Computed values

r²SCAN gives the Mo2 Ru1 Ti2(1 1 0) surface (#139) (4.4 Å film) a DOS near E_F (about ±0.2 eV) of 1.143 states/eV per atom.
GGA-PBEsol predicts that the Mo1 O4 Zr1(1 1 0) surface (#141) (7.0 Å film) (remark: doubtful: two programs disagree under PBEsol) has a highest spin moment of any atom of 1.268 Bohr magnetons.
DFT-LDA gives a substitutional Ge impurity at the P site (Ge_{P}) (next to 1 B) in Al1 B1 In1 P3 (#156) (1 in 27) (remark: doubtful: it includes the strain energy of another functional's geometry) a substitution energy E_sub of 2.0 eV.
vdW-DF-C09 predicts that a substitutional Bi impurity at the Ti site (Bi_{Ti}) in SrTiF6 (strontium fluorotitanate) (#225) (1 in 4) has a net spin magnetic moment per cell of 1 Bohr magnetons and a highest spin moment of any atom of 0.196 Bohr magnetons.